Compound	Space group	System	Method	Remark	Relaxation volume of the defect with charge +1, electron chemical potential at the VBM [Å3]	Charge-state +1 relaxation volume, Fermi level pinned to the conduction band edge [Å3]	∂E^f/∂ε_biax, (001) plane, tensile ε > 0, q = +1, EF = VBM [meV/%]	Rate of change of the formation energy with uniaxial-stress tensile strain along [100], q = +1, Fermi energy at the valence band edge, lowest value over orientations [meV/%]	Upper limit over orientations of the formation energy vs. tensile strain slope, uniaxial stress along [100], charge +1, Fermi energy at the valence band edge [meV/%]
4H-SiC	P63mc	C on Si's site next to interstitial C, in its lowest form at each charge	DFT-r2SCAN	not checked against measurements	0.9	1.2	-45	-87	121